Calculated properties

Ba2Pd4In3Sn [P-4m2] by r²SCAN → density 7.83 g/cm³
hexagonal PtSrSb [P63/mmc, No. 194] by r2SCAN+rVV10 → interband ε2 (0.5 eV) 11, interband ε2 (0.75 eV) 5.2, interband ε2 (1 eV) 6.6, interband ε2 (1.25 eV) 22, interband ε2 (1.5 eV) 15, interband ε2 (2 eV) 6.1
triclinic C14H15NO2 [P-1, No. 2] by r2SCAN+rVV10 → gap slope with pressure -62.9 meV/GPa, calculated gap slope with log volume 0.78 eV, calculated least direct gap slope with log volume 0.50 eV, hydrostatic bulk modulus 12.4 GPa
tetragonal Al4Pd3Ru [P4/mmm, No. 123] by r²SCAN → permittivity at 633 nm (ε1) -6.2, permittivity at 633 nm (ε2) 9.9
orthorhombic HfPSe [Immm, No. 71] by r²SCAN → states at Fermi level with spin-orbit coupling 0.12 per eV per atom
tetragonal Ga2Cu5Mn [P4/mmm, No. 123] by r²SCAN → field gradient Vzz (Mn) -0.50 ×10²¹ V/m², field gradient's asymmetry (Mn) 0.00, quadrupole coupling size (Mn) 3.97 MHz, highest NQR line (Mn) 1.19 MHz
trigonal Sn2AuFe [P-3m1, No. 164] by r²SCAN → sizes of spin moments (with spin-orbit coupling, Fe) 2.65 μB
rhombohedral Cu4CaP2 [R-3m, No. 166] by r²SCAN → nearest neighbours (Cu–P) 2.33 Å, nearest neighbours (Ca–P) 2.98 Å
Ba8Sr6Ni [R-3] by r²SCAN → states at the Fermi level per eV per atom of its element (Ba 5d) 0.81, states at the Fermi level per eV per atom of its element (Sr 4d) 0.64, states at the Fermi level per eV per atom of its element (Ni 3d) 0.096
LaAu2AlSi [P4/nmm] by r²SCAN → states at Fermi level with spin-orbit coupling 0.36 per eV per atom
LaHg3 [P63/mmc] by r²SCAN → absorption of a small sphere in water (400 to 700 nm) 23 μm²/μm³, absorption of a small sphere in water (700 to 1350 nm) 4.6 μm²/μm³
tetragonal ZnAu5Pd4 [P4/mmm, No. 123] by r²SCAN → interband ε2 (3 eV) 10, interband ε2 (5 eV) 5.2